DFT results

With PBEsol on HSE06 geometries, we obtain for Ag on Zn's site next to Si on Zn's site in wurtzite ZnO in P63mc (charge +2, spin 1/2, about C1 symmetry, nucleus: O with 3 Zn at 1.95 to 1.98 Å and 1 Ag at 2.06 Å, 2.06 Å from the atom with the most spin) a ¹⁷O isotropic hyperfine coupling constant of -9.89 MHz, an electron–nuclear dipolar coupling constant T for ¹⁷O (A∥ = A<sub>iso</sub> + 2T) of -21.0 MHz, a quadrupolar coupling constant χ of oxygen-17 of -1.91 MHz and a Voronoi spin population of the atom of 0.131 electrons.